DFT results

We ran RPBE-D3//r2SCAN+rVV10 on pyridine adsorbed on Si(100)-(2×1), with one H on each dimer atom (associative (non-dissociative) adsorption at 0.85 nm⁻²) (remark: not checked against measurements) and found that its energy of adsorption, negative when adsorption is favorable is -0.27 eV.
When the gas-phase dissociative electron attachment e⁻ + SiF3(NEtMe) → SiF3 + NEtMe⁻ is calculated with r2SCAN-D4//ωB97X-D3(BJ) (remark: not checked against measurements), the thermodynamic threshold (T = 0 K) is 3.65 eV.
When the reaction O-AlMe2* + O3 → O-AlMe(CH2-OOOH)* (oxidant's insertion; following O-H* + AlMe3 → O-AlMe2* + CH4; the grafted Al is bonded to one O and one OH of the surface) on OH-terminated α-cristobalite SiO2(101), 4.9 single SiOH/nm² (1.63 nm² slab cell) is calculated with r2SCAN+rVV10 (remark: not checked against measurements; a lower path may exist; one determinant describes ozone poorly), the E_a from the adsorbed state is 0.50 eV, the TS energy vs. separated reactants is 0.04 eV and the reverse activation energy is 1.96 eV.
We ran r2SCAN+rVV10 on the etch step *NH + HCl(g) → Cl (on 1 Al) + *NH-H (HCl splitting its H-Cl bond; once the site has reacted with 1 HCl) on bare AlN(10-10) (0.93 nm² cell) and found that its ZPE correction to the activation energy from the adsorbed state is -0.05 eV, its change in zero-point energy from the separated reactants to the transition state is 0.00 eV, its vibrational zero-point correction to ΔE_ads of the unreacted molecule is 0.05 eV and its ZPE correction to the reaction energy (separated reactants → product) is 0.16 eV.
We ran rev-vdW-DF2//r2SCAN+rVV10 on the reaction 1/2 F2(g) → F(surface) on F-covered Ru(0001) at a coverage of 7.9 F atoms/nm², starting from the clean surface (lateral cell area of 0.76 nm²) (remark: r2SCAN+rVV10 missed its lab check) and found that its avg. reaction energy, zero to current coverage is -3.03 eV and its mean differential reaction energy over the coverage step from 5.3 per nm² to this coverage is -2.95 eV.
We ran transition-state theory on r2SCAN+rVV10 on the reaction Ru(PhEt)(Et-chd) → Ru(PhEt)* + Et-chd (Ru(PhEt)(Et-chd) = (1-ethyl-1,4-cyclohexadiene)(ethylbenzene)ruthenium) on amorphous Al2O3 with 7.2 OH/nm² (surface cell area 1.11 nm², p = 10 Pa) (remark: this method missed its lab check on sticking probabilities; a lower path may exist; an upper limit; from a constrained structure, not a true saddle; one patch of a glass that a learned potential made; the slab has a lower form; with estimated vibrations) and found that its log10(r_net / s⁻¹) per site at 150 °C, competing reactions neglected is -19.9, its log10(r_net / s⁻¹) per site at 250 °C, competing reactions neglected is -16.3, its log10(r_net / s⁻¹) per site at 350 °C, competing reactions neglected is -13.9 and its log10(r_net / s⁻¹) per site at 450 °C, competing reactions neglected is -12.3.
We ran r2SCAN-D4/SMD//B3LYP-D4 with 12 explicit outer waters on [Fe(H2O)6]²⁺ + C4H4O6²⁻ = [Fe(C4H4O6)(H2O)3] + 3 H2O (aqueous) (ligand, in any protonation state: L-tartrate) (remark: the same calculation in ωB97M-V/SMD missed its lab check; the method's mean absolute error on like measurements is 1.9 log units) and found that its log stability constant (log₁₀ K) at 25 °C is 7.7.
When an O atom (bonded to 1 In, 1 Ga and 1 Zn at 1.83 to 2.17 Å) in amorphous InGaZnO4 cooled from the melt at 270 K/ps (defect-free, melt-quenched sample 1) is calculated with HSE06 on r2SCAN geometries (remark: such values missed their lab check; a learned potential made the glass), the nuclear quadrupole coupling constant C_Q of ¹⁷O is 3.77 MHz.